{"formula": "the reaction RhCl(PF3)2* → Rh(PF3)2* + Cl* on Rh(111) precovered with 3.8 NH per nm²", "case": "1.57 nm² cell", "xc": "harmonic transition-state theory on rev-vdW-DF2", "remark": "this method missed its lab check on clean surfaces' barriers; may be too fast, as any rise to the separated fragments isn't counted", "decadic logarithm of the reactive sticking coefficient at 300 °C in the absence of blocking by the layer": 0.0}
{"formula": "the gas-phase reaction HfI4 + Si(OH)(OSiH3)3 → Hf(OH)I3 + SiI(OSiH3)3", "case": "second reactant: a molecular model of a lone silanol; surface modeled: silica", "xc": "r2SCAN-D4//ωB97X-D3(BJ)", "remark": "not checked against measurements", "ΔH of reaction at 298 K [kJ mol⁻¹]": 30.3}
{"formula": "amorphous ternary oxide containing indium and gallium in a mole ratio of 1 to 1", "case": "O atom (of a hydroxyl; neighbours Ga at 1.93 Å (which has 5 O), In at 2.12 Å (5 O); H at 0.993 Å; 0.99 Å from the defect) at interstitial H (charge +1; as a hydroxyl; nearest metals Ga at 2.4 Å, In at 2.6 Å, In at 2.6 Å, In at 2.9 Å and In at 3.2 Å)", "xc": "DFT (r2SCAN)", "remark": "such values missed their lab check; a learned potential made the glass", "NQCC C_Q for ¹⁷O [MHz]": 6.34, "quadrupole asymmetry parameter η": 0.51}
{"formula": "the reaction Ta(NH2)Br* → Ta(NH2)* + Br* on N-terminated ε-TaN(10-11)", "xc": "optB88-vdW//rev-vdW-DF2", "remark": "this method puts whole depositions too far uphill", "reaction energy for separately adsorbed reactants and products [eV]": 0.14}